Ta7Ir6B8 in P6/m by r2SCAN => Im ε_inter at ħω = 0.5 eV 68, Im ε_inter at ħω = 0.75 eV 59, Im ε_inter at ħω = 1 eV 42, Im ε_inter at ħω = 1.25 eV 44, Im ε_inter at ħω = 1.5 eV 38, Im ε_inter at ħω = 2 eV 27
Tm₂Au₂In in P4/mbm by r2SCAN => mean Bader effective charge Q_B of Tm 1.69 e, mean Bader effective charge Q_B of Au -1.55 e, mean Bader effective charge Q_B of In -0.28 e